Simulation summary

Li2BaMg2Si2 (R-3m); SOGGA; E_form: -0.3 eV per atom
beta-Nb2C (P-31m); HSE06; E_form: -0.7 eV per atom; vs measured: Nb2C (phase not stated): formation enthalpy -45.4 kcal/mol, or -0.656 eV/atom (298 K)